crystal, case, method, remark, in-plane lattice parameter a constrained to the monolayer value [Å], "electrostatic potential step change (top − bottom, in vacuum) [mV]", 2D switchable OOP polarization (half the absolute change in dipole moment per area) [pC/m], theoretical shear strength for interlayer slip [MPa]
"In2S3 bilayer of the α-In2Se3 type, fourfold side down over fourfold side up, going from AcBbA BcCaB to AcBbA CaAbC stacking by sliding", "under a vertical pressure of 1 GPa, sites lettered from the bottom, anions in capitals", rev-vdW-DF2, "not checked against measurements; a layer's own planes slip at some shifts, so it may keep its form only by symmetry", 3.891, -26.3, 0.116, 541